r2SCAN+rVV10 predicts that a shorted SrRuO3(001)/BaTiO3(001)/SrRuO3(001) MFM stack (tetragonal P4mm ferroelectric, SrO electrode termination) (17 cation layers, TiO2-terminated, -1% biaxial strain, cubic perovskite SrRuO3 strained to match the film, abrupt interfaces, single domain) (remark: not checked against measurements; sensitive to spin; a band edge is near the Fermi level in r2SCAN+rVV10, so carriers may spill into the film) has an electric displacement at the centre of the film of 27.1 μC/cm2. LAK on r2SCAN geometries gives an O atom (bonded to 3 Ga and 1 Zn; 3.11 Å from the defect) at an O vacancy holding one H (charge -1; as H on metal; the missing O was bonded to 2 Ga and 1 Zn; nearest metals Zn at 1.9 Å, Ga at 2.0 Å, Ga at 2.7 Å, Ga at 3.2 Å and In at 3.4 Å) in a-InGaZnO (In:Ga:Zn = 1:3:2) (remark: such values missed their lab check; a learned potential made the glass; metals trap two of the electrons, and in HSE06 such forms are almost never as stable as charge +1) a ¹⁷O QCC (C_Q) of -0.62 MHz. hybrid DFT (HSE06) predicts that substitutional NH at the Se site in a freestanding InSe monolayer (remark: not checked against measurements) has a formation energy when neutral (from N2 gas, H2 gas and solid Se) of 1.00 eV. transition-state theory on RPBE//r2SCAN+rVV10 gives the reaction NH3(g) + CH3* → NH2* + CH4(g) (exchange with a surface group; the molecule's H atom bonds to the surface group's C atom, and the rest of the molecule stays on the surface) at a surface Ga atom on otherwise bare GaN(10-10) surface under +3.0% biaxial strain (co-adsorbed H on an adjacent N, slab supercell with 1.40 nm² surface area per side) (remark: not checked against measurements) a decadic logarithm of the rate per available site in 1/s, from the gas phase over the barrier, at 1 Torr and 700 °C of -1.0, a decadic logarithm of the rate per available site in 1/s, from the gas phase over the barrier, at 1 Torr and 900 °C of -0.4, a decadic logarithm of the rate per available site in 1/s, from the gas phase over the barrier, at 1 Torr and 1100 °C of 0.1, a log10 of the rate constant in s⁻¹ from the adsorbed state at 700 °C of 6.0, a log10 of the rate constant in s⁻¹ from the adsorbed state at 900 °C of 7.3 and a log10 of the rate constant in s⁻¹ from the adsorbed state at 1100 °C of 8.2. CCSD(T) with measured sublimation enthalpies and rev-vdW-DF2's formation energy of the solid predicts that the reaction Ni(acac)2(g) + AlI3(g) + 5/2 H2(g) → NiAl(s) + 2 CH3CCC(CH3)O(g) + 2 H2O(g) + 3 HI(g) (acac: acetylacetonate) has a ΔH_298K for the reaction of 4.92 eV. rev-vdW-DF2 gives CH2C(C)CH2* + O* -> CH2C(C)CH* + OH* on Ru (10-11) (remark: this method missed its lab check) an activation energy relative to the separately adsorbed reactants of 1.59 eV. rev-vdW-DF2 gives the reaction Al(iPr-amd)(C2H5)2* → Al(iPr-amd)(C2H5)* + C2H5* on Al-terminated θ-CuAl2(001) (iPr-amd: N,N'-diisopropylacetamidinate) (remark: this method missed its lab check) an energy barrier for the surface reaction from the adsorbed initial state of 0.71 eV and a transition-state energy referenced to the vapor-phase reactant of -0.29 eV. RPBE//rev-vdW-DF2 predicts that BC* → B* + C* on TaSi2(10-12) (Si-terminated) has an energy barrier for the surface reaction from the adsorbed initial state of 1.55 eV. r2SCAN on r2SCAN+rVV10 geometries gives paired Al_Hf and V_O at the 180° DW on (100) in o-HfO2 (Pca2_1) (with the tetragonal pattern reversed and the polar layers in register, charge +1, defect at (0, 0, 0) and (-0.25, -0.25, 0.25) of the non-polar parent's cell, 3-fold O site, one defect per 51 Å² of wall) (remark: not checked against measurements; uncorrected for its images' field, which can attract the wall) an absolute difference in defect energy between the two domains of 0.003 eV. ωB97M-V//ωB97X-D3(BJ) gives gaseous NbF3Cl2 (name: dichlorotrifluoroniobium) a ΔE for cation relaxation from the neutral equilibrium structure of -1.74 eV and a change in anion energy upon geometry optimization from the neutral structure of -0.86 eV. r2SCAN+rVV10 predicts that a C atom (bonded to 3 H and N; one of 2 alike) of intact adsorbed SiMe3(NMe2) on Si(100)-(2×1) with the dangling bond of every dimer atom saturated by one F (at a coverage of 0.85/nm²) has a bond length d(C-H) of 1.09 Å, a bond length d(C-N) of 1.49 Å and a z − z(top heavy atom of the adsorbate-free surface) of 1.1 Å. r2SCAN+rVV10 gives a Pca2_1 ZrO2 (110) slab in vacuum (8 cation layers) (polar axis: c, adsorbed H2O: 3 per face, cell area: 37 Å²) (remark: not checked against measurements) a mean bond length in cation plane 1 from each surface, averaged over both sides of 2.143 Å, a mean bond length in cation plane 2 from each surface, averaged over both sides of 2.138 Å, a mean bond length in cation plane 3 from each surface, averaged over both sides of 2.147 Å and a mean bond length in cation plane 4 from each surface, averaged over both sides of 2.145 Å. HSE06-D3//r2SCAN+rVV10 gives HfCl4 adsorbed on the α-cristobalite SiO2 (101) surface with 2.4 OSiMe3 nm⁻² and 2.4 OH nm⁻² (0.61 intact molecules per nm²) (remark: not checked against measurements; distant slab atoms move, so it may depend on the cell's size; one of several forms of this termination) an adsorption energy (negative if bound) of -1.10 eV. DFT (r2SCAN) gives an O atom (bonded to 3 In and 1 Zn; 2.60 Å from the defect) at interstitial H (charge +1; as a hydroxyl; nearest metals Zn at 2.3 Å, In at 2.5 Å, Zn at 2.6 Å, In at 2.6 Å and In at 2.8 Å) in a-InGaZnO (In:Ga:Zn = 2:2:1) (remark: not checked against measurements; a learned potential made the glass; without the cell's charged background, about 0.2 eV higher per unit of positive charge; with the core hole its sign may differ) an initial-state O 1s binding energy relative to the average for oxygen in the defect-free film of -0.47 eV and an O 1s binding energy shift in the initial-state approximation, relative to the same atom without the defect of -0.05 eV. RPBE//rev-vdW-DF2 gives SiCl3CH3* → CH3* + SiCl3* on the Si-terminated ZrSi2(021) surface (c < a < b) (remark: the reactant is unbound in this method, so this means little) an energy barrier for the surface reaction from the adsorbed initial state of 2.21 eV. ωB97M(2)//PBE0-D3(BJ) predicts that the gas-phase reaction Si(OMe)3(dmae) → Si(OMe)3 + dmae (dmae: 2-dimethylaminoethoxo) (remark: not checked against measurements) has a bond dissociation energy at 298 K (as an enthalpy) of 520.8 kJ/mol. transition-state theory on r2SCAN+rVV10 predicts that the reaction Si-O + H2 → Si-H + H-O of one molecule with one Si-O bond in fluorinated silica glass (SiOF) at 7 at.% F (simulated as Si36F8O68) (for one 1.63 Å Si–O bond selected for low product energy, attacked Si coordinated by 4 O, leaving O by 2 Si, Si–O–Si angle 123°) (remark: not checked against measurements; the glass is a bond-switching model; no tunnelling or back reaction) has a decadic logarithm of the kinetic prefactor in s⁻¹ with the zero-point vibrational term at 900 °C of 11.4. rev-vdW-DF2 gives SiHF3 adsorbed on Si-terminated C49-TiSi2(021) (axes a < c < b) (remark: this method missed its lab check) an adsorption energy E_ads (negative = bound) of -0.21 eV and a formation energy referenced to gas-phase HF, SiH4 and H2 of -4.12 eV. DFT (r2SCAN) predicts that rhombohedral lithium tantalate (space group R3c) (structure type LiNbO3, compressive load ∥ [0001], other σij = 0) (remark: past the first instability in r2SCAN) has a compressive load per unit instantaneous area at 26% axial shortening of 58.4 GPa, a compressive load per unit instantaneous area at 28% axial shortening of 61.6 GPa, a compressive load per unit instantaneous area at 28.5% axial shortening of 61.9 GPa, a compressive load per unit instantaneous area at 29% axial shortening of 62.7 GPa, a compressive load per unit instantaneous area at 29.5% axial shortening of 63.3 GPa and a compressive load per unit instantaneous area at 30% axial shortening of 64.6 GPa. ωB97M-V/C-PCM//B3LYP-D4 predicts that Si-O cleavage by aqueous HF/CH3COOH in a Si(OH)2F-OSi(OH)3 cluster representing SiO2 (reactants plus 3 explicit H2O, preformed etchant complex conc. 1 M, associative mechanism) (remark: this method missed its lab check) has an activation free energy at 25 °C (largest rise from the reactants or any earlier minimum) of 38.6 kJ/mol and a log₁₀(k_TST/s⁻¹) per bond (25 °C, [preassociated etchant] = 1 M) of 6.0. PBE0-D3(BJ) predicts that the gas-phase reaction ZrCp2Me2 + HF → ZrCp2MeF + CH4 (remark: not checked against measurements) has a reaction enthalpy change, ΔH_rxn (298 K) of -209.4 kJ/mol and an entropy of reaction at 298 K and 1 bar of 0 J/(mol K). scalar-relativistic r2SCAN predicts that an isolated pair of neutral B and I atoms (lowest electronic state found, the interaction energy over the bare nuclei's repulsion) (remark: not checked against measurements; the basis may hold a barely bound electron too tightly) has a screening function φ(0.15 Å) of 0.344. PBEsol ΔSCF on r2SCAN geometries gives a C–C defect pair (C_As–C_As) in CuAu-type InGaAs2 (In and Ga in alternate (001) planes (the real alloy is mostly random), charge +2, atom: C with 1 C at 1.26 Å and 1 Ga at 2.03 Å, part of the defect) (remark: such values missed their lab check; one k-point can split like atoms by about 0.3 eV; less sure, as charge may have moved towards the hole) a C 1s core-level binding energy shift relative to substitutional C on the As site in charge state -1 of 1.35 eV. transition-state theory on HSE06-D3(BJ)//r2SCAN+rVV10 gives the reaction O-H* + MoCl5 → O-MoCl4* + HCl at a full inhibitor layer of aniline (bound by aniline + OH* → C6H6N* + H2O; 4.2 per nm²), less one molecule per cell, on Cu2O(100) with a bridging OH density of 5.6 nm⁻², as a model of the native oxide on Cu (1.43 nm² supercell, gas pressure 10 Pa) (remark: not checked against measurements; an unconfirmed saddle; its electronic state is in doubt; with estimated vibrations) a log10 of the reaction probability at 400 °C of -0.2.